AlGaInN₃ (P3m1, trigonal) / r2SCAN (remark: without LO-TO splitting) / maximum zone-center phonon frequency (no LO-TO splitting): 764 cm⁻¹
GeMg₂Ru₄Zr (P4/mmm, tetragonal) / PBEsol (remark: without LO-TO splitting) / maximum zone-center phonon frequency (no LO-TO splitting): 352 cm⁻¹
CaCo₂Sn₇ (I4/mmm, tetragonal) / PBEsol (remark: without LO-TO splitting) / maximum zone-center phonon frequency (no LO-TO splitting): 204 cm⁻¹
Cd₃Hg₄S₃Se₄ (R3m, rhombohedral) / MACE-MPA-0 (machine-learned potential) (remark: without LO-TO splitting) / maximum zone-center phonon frequency (no LO-TO splitting): 223 cm⁻¹
Ag₂Pt₃Ti (Cmmm, orthorhombic) / HSE06 (remark: without LO-TO splitting) / maximum zone-center phonon frequency (no LO-TO splitting): 233 cm⁻¹
Zr4PbSiN2 (P2/m) / r2SCAN (remark: without LO-TO splitting) / maximum zone-center phonon frequency (no LO-TO splitting): 536 cm⁻¹
CsLiNaSb (P2₁/m, monoclinic) / PET-MAD-S 1.6+D3(BJ) (machine-learned potential) (remark: without LO-TO splitting) / maximum zone-center phonon frequency (no LO-TO splitting): 496 cm⁻¹
BaPtSr (P4/nmm, tetragonal) / PET-MAD-S 1.6 (machine-learned potential) (remark: without LO-TO splitting) / maximum zone-center phonon frequency (no LO-TO splitting): 153 cm⁻¹